c-Si, Sn_Si–N_i pair, charge 0, spin 1/2, about Cs symmetry, nucleus: Si with 1 N at 1.73 Å and 3 Si at 2.29 to 2.65 Å, with the most spin by r2SCAN on HSE06 geometries (remark: sensitive to the k-mesh; the isotropic part lacks core polarization) -> isotropic part of the ²⁹Si hyperfine tensor -203 MHz, anisotropic part b of the silicon-29 hyperfine interaction (where A∥ = a + 2b) -41.3 MHz